r²SCAN+D3(BJ) run on indium gallium selenide InGaSe2 (space group R3m), isolated sheet, 1-layer (remark: doubtful) finished: ionization energy = 6.36 eV
LDA run on beta-MoSi2 (space group P6222), neutral Si vacancy, 27-atom cell, Si-rich (remark: doubtful: it includes the strain energy of another functional's geometry) finished: formation energy = 2.05 eV
PBE run on Ti-Ni-Al compound TiNiAl2 (space group I4/mmm), (100) slab, d_slab = 6.5 Å finished: work function = 4.20 eV
r²SCAN+rVV10 run on TaMoS2Te2 (space group P-6m2), point defect V_S[0], 24-atom host supercell, chemical potentials taken from the elemental phases (remark: doubtful: it includes the strain energy of another functional's geometry) finished: formation energy = 3.20 eV
PBE run on Cd4Zn2S3Se3 (space group P3m1), point defect V_Cd[0] (site 3 of 4), 36-atom host supercell, chemical potentials taken from the elemental phases (remark: doubtful: it includes the strain energy of another functional's geometry) finished: formation energy = 2.38 eV
r²SCAN run on stishovite (silicon(IV) oxide), (100) slab, d_slab = 6.3 Å finished: electron affinity = 3.88 eV; vs lab value: SiO2 (amorphous): electron affinity = 0.9 eV (300 K, approximate)
PBE+D3(BJ) run on WSSe (space group P-6m2), point defect V_W[0] (next to 6 S), 24-atom host supercell, chemical potentials taken from the elemental phases finished: formation energy = 6.31 eV
optB86b-vdW run on hexagonal lanthanum oxysulphide, (11-20) slab, d_slab = 10.2 Å (remark: doubtful: it includes the strain energy of another functional's geometry) finished: surface energy = 1.13 J/m2